Crystal, Symmetry, Theory, Remark, Result
TiCoB3 (titanium cobalt boride), Cmcm, r2SCAN, -, energy above the lowest-energy combination of other phases 34 meV atom⁻¹; N(E_F) 0.17 per eV per atom
ordered Sr0.5Ca0.5Bi3, Fm-3m, r2SCAN+rVV10, with spin-orbit coupling, energy above the lowest-energy combination of other phases 55 meV atom⁻¹
intermetallic Zr3PdBi7, Pnma, r2SCAN, with spin-orbit coupling, energy above the lowest-energy combination of other phases 40 meV atom⁻¹
LiMn2FeO6, C2/m, r2SCAN+U, -, energy above the lowest-energy combination of other phases 68 meV atom⁻¹
Ba5PbBi6O17F, P1, r2SCAN, with spin-orbit coupling, energy above the lowest-energy combination of other phases 45 meV atom⁻¹
Ta2CSeS, P321, r2SCAN+rVV10, -, energy above the lowest-energy combination of other phases 10 meV atom⁻¹; cohesion energy 7.03 eV atom⁻¹; N(E_F) 0.03 per eV per atom
MgAg7BeIn23As16Se16, P1, HSEsol, -, energy above the lowest-energy combination of other phases 19 meV atom⁻¹
Na2Ba4C12H7, P-3m1, r2SCAN+rVV10, -, energy above the lowest-energy combination of other phases 10 meV atom⁻¹; N(E_F) 0.13 per eV per atom
Ni8Al2Si (nickel aluminum silicide), P4/mmm, r2SCAN, -, energy above the lowest-energy combination of other phases 44 meV atom⁻¹; N(E_F) 0.50 per eV per atom
intermetallic TaMn2, Fd-3m, r2SCAN, with spin-orbit coupling, energy above the lowest-energy combination of other phases 43 meV atom⁻¹
Al4B6O15, R3, r2SCAN+rVV10, -, energy above the lowest-energy combination of other phases 30 meV atom⁻¹; cohesion energy 6.69 eV atom⁻¹
NaLaTe2 (sodium lanthanum telluride), R-3m, r2SCAN+rVV10, -, energy above the lowest-energy combination of other phases -37 meV atom⁻¹
ordered Cs0.5Li0.5CuSi2O6, C2/m, r2SCAN+U, -, energy above the lowest-energy combination of other phases 33 meV atom⁻¹
trihafnium tetranitride (Hf3N4), R-3m, r2SCAN, -, energy above the lowest-energy combination of other phases 64 meV atom⁻¹
BeCa16La7O48Sb8, P1, r2SCANh, -, energy above the lowest-energy combination of other phases 88 meV atom⁻¹
CuBe3AlO5 (copper beryllium aluminum oxide), P63mc, r2SCAN+U, -, energy above the lowest-energy combination of other phases 7 meV atom⁻¹
Se4SnTe8Zn11, P1, r2SCAN+rVV10, -, energy above the lowest-energy combination of other phases 57 meV atom⁻¹
O3TeZr2, Pcca, r2SCAN+rVV10, -, energy above the lowest-energy combination of other phases 33 meV atom⁻¹
intermetallic ZrNbGa4, C2/m, r2SCAN, -, energy above the lowest-energy combination of other phases 38 meV atom⁻¹; cohesion energy 4.38 eV atom⁻¹; N(E_F) 0.28 per eV per atom
B3N3Sb4, P321, r2SCAN, -, energy above the lowest-energy combination of other phases 37 meV atom⁻¹
Sc18Hf4Zn41, P3, r2SCAN, -, energy above the lowest-energy combination of other phases 26 meV atom⁻¹; cohesion energy 2.87 eV atom⁻¹; N(E_F) 0.45 per eV per atom
Al5LiSb4Te2, C2, r2SCAN+rVV10, -, energy above the lowest-energy combination of other phases 37 meV atom⁻¹
V13O16 (vanadium oxide), I-43m, r2SCAN, -, energy above the lowest-energy combination of other phases 6 meV atom⁻¹; N(E_F) 0.27 per eV per atom
ordered In1.5Al0.5S3, R3, r2SCAN, -, energy above the lowest-energy combination of other phases 46 meV atom⁻¹
CsSSe, P21/c, r2SCAN+rVV10, -, energy above the lowest-energy combination of other phases 43 meV atom⁻¹
Pd11Ag24Te, Cm, r2SCAN, -, energy above the lowest-energy combination of other phases 24 meV atom⁻¹
Ca3LaGdTh3Br24, Pm, r2SCAN+rVV10, -, energy above the lowest-energy combination of other phases 34 meV atom⁻¹
Al2Ca2Cd15O32Si6, P-1, r2SCAN, -, energy above the lowest-energy combination of other phases 41 meV atom⁻¹
ZrRuTe (zirconium ruthenium telluride), F-43m, r2SCAN, -, energy above the lowest-energy combination of other phases -53 meV atom⁻¹
Ag11V12O36 (silver vanadium oxide), C2, r2SCAN+U, -, energy above the lowest-energy combination of other phases 16 meV atom⁻¹; N(E_F) 0.24 per eV per atom
carborundum (SiC), Pbca, r2SCAN, -, energy above the lowest-energy combination of other phases 91 meV atom⁻¹
intermetallic MoIrPt2, C2/m, r2SCAN, -, energy above the lowest-energy combination of other phases 62 meV atom⁻¹; N(E_F) 0.62 per eV per atom